First-principles data

With HSE06, we obtain for MnV(P2O7)2 (P1) a maximum absolute local magnetic moment on Mn (atomic-sphere integration) of 3.35 Bohr magnetons.